Calculated properties

## ferroelectric o-phase (Pca21) Hf0.5Zr0.5O2 (001) layer between two grounded W (110) contacts, 8 cation planes thick, ordered alloy, bcc W strained to fit the film, abrupt single-domain model, polarization counted from cubic fluorite, with La in place of all the outermost cations and 1/2 O removed for each outermost cation at its top interface
PBEsol with a finer k-mesh on r2SCAN+rVV10 geometries results
remark: not checked against measurements
energy difference between polarization states (up minus down): -0.30 J/m²

## a shorted capacitor of polar (Pca21) Hf0.5Zr0.5O2 (001) between Ti-ended TiN(111) electrodes, 8 cation planes thick, ordered alloy, rock-salt TiN strained to fit the film, abrupt single-domain model, polarization counted from cubic fluorite, with 1/2 N added for each outermost cation at its top interface
spin-polarized r2SCAN+rVV10 on geometries relaxed without spin results
remark: not checked against measurements
energy difference between polarization states (up minus down): 0.03 J/m²

## tetragonal PbTiO3(001) thin film (space group P4mm) with platinum (001) top and bottom electrodes shorted together, 17 cation planes thick, ending in TiO2, fcc Pt strained to fit the film, abrupt single-domain model, with Sn in place of all the outermost cations at its top interface
PBEsol with a finer k-mesh on r2SCAN+rVV10 geometries results
remark: not checked against measurements
energy difference between polarization states (up minus down): -1.94 J/m²

## shorted SrRuO3(001)/BaTiO3(001)/SrRuO3(001) MFM stack (tetragonal P4mm ferroelectric, RuO2 electrode termination), 17 cation planes thick, ending in BaO, cubic perovskite SrRuO3 strained to fit the film, abrupt single-domain model, with Ca in place of all the outermost cations at its top interface
PBEsol with a finer k-mesh on r2SCAN+rVV10 geometries results
remark: not checked against measurements
energy difference between polarization states (up minus down): -0.02 J/m²

## short-circuited Pt(111)/wurtzite Al0.67Sc0.33N(0001)/Pt(111) capacitor, 8 cation planes thick, ordered alloy with zigzag chains of the rarer cation, fcc Pt strained to fit the film, abrupt single-domain model, with 1/3 N removed for each outermost cation at its top interface
LDA on r2SCAN+rVV10 geometries results
remark: not checked against measurements
energy difference between polarization states (up minus down): 0.43 J/m²

## (0001)-oriented wurtzite Al0.67Sc0.33N between short-circuited titanium-terminated TiN(111) electrodes, 8 cation planes thick, ordered alloy with zigzag chains of the rarer cation, rock-salt TiN strained to fit the film, abrupt single-domain model, with 2/3 N added for each outermost cation at its top interface
PBEsol with a finer k-mesh on r2SCAN+rVV10 geometries results
remark: not checked against measurements; the electrode is strained by up to 5.6%; an electrode reconstructed
energy difference between polarization states (up minus down): -1.88 J/m²

## short-circuited Al(111)/wurtzite Al0.67Sc0.33N(0001)/Al(111) capacitor, 8 cation planes thick, ordered alloy with zigzag chains of the rarer cation, fcc Al strained to fit the film, abrupt single-domain model, with 1/3 F added for each outermost cation at its top interface
PBEsol with a finer k-mesh on r2SCAN+rVV10 geometries results
remark: not checked against measurements; an electrode reconstructed
energy difference between polarization states (up minus down): -0.28 J/m²

## a shorted capacitor of tetragonal (P4mm) PbTiO3 (001) between RuO2-ended SrRuO3(001) electrodes, 17 cation planes thick, ending in PbO, cubic perovskite SrRuO3 strained to fit the film, abrupt single-domain model, with Ba in place of all the outermost cations at its top interface
LDA on r2SCAN+rVV10 geometries results
remark: not checked against measurements
energy difference between polarization states (up minus down): -0.18 J/m²

## a shorted capacitor of tetragonal (P4mm) PbTiO3 (001) between Ir-ended IrAl(001) electrodes, 16 cation planes thick, ending in TiO2 below and PbO above, CsCl-type IrAl strained to fit the film, abrupt single-domain model
spin-polarized r2SCAN+rVV10 on geometries relaxed without spin results
remark: not checked against measurements; the electrode is strained by up to 8.3%
energy difference between polarization states (up minus down): -0.76 J/m²